Computed values

PBE+D3(BJ) predicts that Cl4LaRb(11-20) surface [R-3m, No. 166] (film 5.1 angstroms in thickness) has a surface energy γ of 0.3 J/m2.
MS2 predicts that the (0001) surface plane of lutetium (Lu) [P6_3/mmc, No. 194] (film 16.4 angstroms in thickness) (remark: doubtful: it includes the strain energy of another functional's geometry) has a surface energy γ of 1.3 J/m2.
RPBE+D3(BJ) predicts that CsCl-type cesium iodide(110) surface (film 12.7 angstroms in thickness) (remark: doubtful: it includes the strain energy of another functional's geometry) has a surface energy γ of 0.5 J/m2.
MACE-MPA-0 (machine-learned potential) gives the (11-20) surface of InGaNSb [P3m1] (5.8 Å film) a surface energy γ of 0.3 J/m2.
r2SCAN predicts that the (100) surface of WTiO4 [Pmma] (3.9 Å film) has a surface energy γ of 0.8 J/m2.
MACE-MPA-0 (machine-learned potential) gives BInP2(11-20) surface [P3m1, No. 156] (film 7.3 angstroms in thickness) a surface energy γ of 0.0 J/m2.
Experiment gives Cd (phase not stated) a mean surface energy of 0.675 J/m² (563 to 573 K). PBE predicts that the (0001) surface of hcp Cd [P63/mmc] (13.2 Å film) has a surface energy γ of 0.2 J/m2.
SCAN gives the (11-20) surface plane of tantalum phosphide (TaP) [P-6m2, No. 187] (film 6.6 angstroms in thickness) (remark: doubtful: it includes the strain energy of another functional's geometry) a surface energy γ of 2.7 J/m2.
MACE-MPA-0 (machine-learned potential) gives N3NbTi2(001) surface [Immm, No. 71] (film 9.2 angstroms in thickness) a surface energy γ of 2.3 J/m2.
PBE predicts that the (001) surface of PdSe2 [Pa-3] (9.3 Å film) has a surface energy γ of 0.2 J/m2.
PBEsol gives HfN3Ti2(110) surface [I4/mmm, No. 139] (film 8.7 angstroms in thickness) a surface energy γ of 1.6 J/m2.
As measured, Ag (Fm-3m) has a mean surface energy of 1.14 J/m² (crystal-vapour). SCC-DFTB (tight binding) predicts that hcp elemental silver(0001) surface (film 9.7 angstroms in thickness) has a surface energy γ of 1.1 J/m2.
PBE predicts that the (100) surface of VO2(B) [C2/m] (17.2 Å film) has a surface energy γ of 0.7 J/m2.
PBEsol gives NbO4Ti(100) surface [Imm2, No. 44] (film 3.9 angstroms in thickness) a surface energy γ of 0.5 J/m2.
PET-OMat-S (machine-learned potential) gives the (11-20) surface of Zn2SSe [R3m] (5.8 Å film) a surface energy γ of 0.4 J/m2.
rigid-ion Morse (force field) gives GeO4Sn(001) surface [P2_1/c, No. 14] (film 10.3 angstroms in thickness) a surface energy γ of 1.9 J/m2.
PBE gives Pt2Mo-type MoNi2(001) surface [Immm, No. 71] (film 11.4 angstroms in thickness) (remark: doubtful: it includes the strain energy of another functional's geometry) a surface energy γ of 2.5 J/m2.
PET-OMat-S (machine-learned potential) predicts that Ge4NbTi(010) surface [Amm2, No. 38] (film 7.4 angstroms in thickness) has a surface energy γ of 1.3 J/m2.
PBE gives the (100) surface of NaPd3 [I4/mmm] (3.9 Å film) (remark: doubtful: it includes the strain energy of another functional's geometry) a surface energy γ of 0.7 J/m2.
PET-OMAD-S (machine-learned potential) gives AsCdPSn(11-20) surface [R3m, No. 160] (film 4.2 angstroms in thickness) a surface energy γ of 0.4 J/m2.
EAM (force field) predicts that FeNi(11-20) surface [R-3m, No. 166] (film 8.7 angstroms in thickness) has a surface energy γ of 1.9 J/m2.
WC predicts that the (100) surface plane of iron diboride (FeB2) [Pnma, No. 62] (film 11.9 angstroms in thickness) (remark: doubtful: it includes the strain energy of another functional's geometry) has a surface energy γ of 3.3 J/m2.
LDA predicts that AsNi2Sb(11-20) surface [P-6m2, No. 187] (film 11.3 angstroms in thickness) (remark: doubtful: it includes the strain energy of another functional's geometry) has a surface energy γ of 1.2 J/m2.
PET-MAD-S 1.6+D3(BJ) (machine-learned potential) predicts that Cd3MgO4(010) surface [Amm2, No. 38] (film 13.0 angstroms in thickness) has a surface energy γ of 1.0 J/m2.
PBE+D3 predicts that As3Ga2In(010) surface [Imm2, No. 44] (film 18.7 angstroms in thickness) (remark: doubtful: it includes the strain energy of another functional's geometry) has a surface energy γ of 0.8 J/m2.
PBE predicts that MoTa(100) surface [Cmmm, No. 65] (film 4.9 angstroms in thickness) has a surface energy γ of 3.1 J/m2.
In experiments on the (110) surface of ZnSe (F-43m), the surface energy is 0.6 J/m² ((110) face, fracture energy, fracture experiments). r2SCAN gives the (110) surface of zinc-blende ZnSe [F-43m] (6.0 Å film) a surface energy γ of 0.5 J/m2.
PBE predicts that Al3In(100) surface [I4/mmm, No. 139] (film 4.2 angstroms in thickness) has a surface energy γ of 0.6 J/m2.
PET-MAD-S 1.6 (machine-learned potential) gives the (110) surface plane of rhenium ditelluride (ReTe2) [Pa-3, No. 205] (film 6.9 angstroms in thickness) a surface energy γ of 1.2 J/m2.
SevenNet-0+D3(BJ) (machine-learned potential) predicts that the (001) surface plane of zinc metastannate (ZnSnO3) [C2/m, No. 12] (film 7.7 angstroms in thickness) has a surface energy γ of 1.0 J/m2.
PBEsol gives the (010) surface of Sn3Ge3SeS2Te3 [Cm] (18.6 Å film) a surface energy γ of 0.3 J/m2.
PET-OMAD-S (machine-learned potential) predicts that CGeSiSn(11-20) surface [P3m1, No. 156] (film 5.6 angstroms in thickness) has a surface energy γ of 1.1 J/m2.